Computed values

When Nb₂Sr₃As₄ (P2₁/m) is calculated with r2SCAN, the density is 5.17 g/cm3, the formation energy ΔE_cp relative to the most competing phases is 89 meV/atom, the cohesion energy is 4.32 eV atom⁻¹ and the DOS(E_F) is 0.52 per eV per atom.
When ReSc₂ (R-3m) is calculated with r2SCAN, the density is 7.39 g/cm3, the formation energy ΔE_cp relative to the most competing phases is 60 meV/atom, the cohesion energy is 5.33 eV atom⁻¹ and the DOS(E_F) is 0.99 per eV per atom.
When Cu₂PtTi (Pmn2₁) is calculated with r2SCAN, the density is 11.42 g/cm3, the formation energy ΔE_cp relative to the most competing phases is 16 meV/atom, the cohesion energy is 5.03 eV atom⁻¹ and the DOS(E_F) is 0.56 per eV per atom.
We ran r2SCAN on MoNbTi₂ (F-43m) and found that its density is 7.00 g/cm3, its cohesion energy is 5.39 eV atom⁻¹ and its DOS(E_F) is 1.017 per eV per atom.
Experiment gives LaAl2 (Fd-3m) a density of 4.74 g/cm³ (X-ray density). We ran r2SCAN on lanthanum dialuminide (LaAl₂) (I4₁/amd) and found that its density is 4.15 g/cm3, its formation energy ΔE_cp relative to the most competing phases is 37 meV/atom, its cohesion energy is 4.21 eV atom⁻¹ and its DOS(E_F) is 0.71 per eV per atom.
When NbSn₂SiS₆ (P1) is calculated with r2SCAN+rVV10, the density is 3.88 g/cm3, the formation energy ΔE_cp relative to the most competing phases is 64 meV/atom, the cohesion energy is 4.45 eV atom⁻¹ and the DOS(E_F) is 0.25 per eV per atom.
We ran r2SCAN on half-Heusler ScPtSb (F-43m) and found that its density is 9.38 g/cm3, its formation energy ΔE_cp relative to the most competing phases is -265 meV/atom and its cohesion energy is 5.37 eV atom⁻¹.
We ran r2SCAN+rVV10 on Sn₂Au₂O₃ (P1) and found that its density is 10.95 g/cm3, its formation energy ΔE_cp relative to the most competing phases is 46 meV/atom and its cohesion energy is 4.53 eV atom⁻¹.
Measurements on LaCrO3 (Pnma) find a density of 6.7 g/cm³. When LaCrO3 (Pnma) is calculated with r2SCAN+U, the density is 6.73 g/cm3 and the formation energy ΔE_cp relative to the most competing phases is -127 meV/atom.
We ran r2SCAN on RaNaP (P-62m) and found that its density is 5.08 g/cm3, its formation energy ΔE_cp relative to the most competing phases is -57 meV/atom and its cohesion energy is 2.84 eV atom⁻¹.
As measured, CoTe2 (marcasite, Pnnm) has a density of 8 g/cm³ (from X-ray cell) and a cohesive energy of 3.1 eV per atom (atomization enthalpy at 298 K, emf cell). We ran r2SCAN+rVV10 on cobalt ditelluride (CoTe₂) (Pa-3) and found that its density is 8.19 g/cm3, its formation energy ΔE_cp relative to the most competing phases is 13 meV/atom, its cohesion energy is 3.51 eV atom⁻¹ and its DOS(E_F) is 0.25 per eV per atom.
We ran r2SCAN+rVV10 on Mo5NiP2 (P-4) and found that its density is 9.01 g/cm3, its formation energy ΔE_cp relative to the most competing phases is 26 meV/atom, its cohesion energy is 5.64 eV atom⁻¹ and its DOS(E_F) is 0.53 per eV per atom.
We ran r2SCAN+rVV10 on GaScSb₂ (P-6m2) and found that its density is 5.69 g/cm3, its formation energy ΔE_cp relative to the most competing phases is 299 meV/atom, its cohesion energy is 3.58 eV atom⁻¹ and its DOS(E_F) is 0.28 per eV per atom.
We ran r2SCAN+rVV10 on SnAlInO₅ (P-1) and found that its density is 5.80 g/cm3, its formation energy ΔE_cp relative to the most competing phases is 90 meV/atom and its cohesion energy is 5.30 eV atom⁻¹.
In the lab, LaAlO3 (rhombohedral perovskite, R-3c) shows a density of 6.51 g/cm³. We ran r2SCAN on LaAlO3 (C2/c) and found that its density is 4.92 g/cm3, its formation energy ΔE_cp relative to the most competing phases is 139 meV/atom and its cohesion energy is 6.69 eV atom⁻¹.
As measured, CaF2 (cubic, Fm-3m) has a density of 3.18 g/cm³ (293 K). When calcium fluoride (CaF₂) (P-31m) is calculated with r2SCAN+U, the density is 2.81 g/cm3.